{"compound": "PtCdSi", "space_group": "No. 62", "method": "PET-OMAD-S (machine-learned potential)", "mean atomic volume [Å³ per atom]": 16.5}
{"compound": "Sr₃Al₃Si₂NbO₁₄", "space_group": "No. 150", "method": "MS-B86bl", "mean atomic volume [Å³ per atom]": 13.2}
{"compound": "AgPdO₂", "space_group": "No. 10", "method": "MACE-MPA-0 (machine-learned potential)", "mean atomic volume [Å³ per atom]": 13.8}
{"compound": "ordered CdS₀.₇₅Te₀.₂₅", "space_group": "No. 8", "method": "hybrid DFT (HSE06)", "mean atomic volume [Å³ per atom]": 27.8}
{"compound": "CuIrMg₄", "space_group": "No. 123", "method": "PET-OMat-S (machine-learned potential)", "mean atomic volume [Å³ per atom]": 17.2}
{"compound": "Mn3Co", "space_group": "P63/mmc", "method": "MEAM (force field)", "mean atomic volume [Å³ per atom]": 11.9}
{"compound": "BiPd₄Pt₄", "space_group": "No. 139", "method": "PET-MAD-S 1.6 (machine-learned potential)", "mean atomic volume [Å³ per atom]": 16.1}
{"compound": "YScAsTe", "space_group": "Cm", "method": "DFT-PBEsol", "mean atomic volume [Å³ per atom]": 24.0}
{"compound": "InBi3SSeTe4", "space_group": "Cm", "method": "r²SCAN+D3(BJ)", "mean atomic volume [Å³ per atom]": 31.6}
{"compound": "MnN", "space_group": "No. 87", "method": "DFT (r2SCAN)", "mean atomic volume [Å³ per atom]": 10.6}
{"compound": "RuSbP", "space_group": "No. 31", "method": "DFT-PBEsol", "mean atomic volume [Å³ per atom]": 17.5}
{"compound": "LaMoO4", "space_group": "C2/c", "method": "DFT (r2SCAN)", "mean atomic volume [Å³ per atom]": 13.8}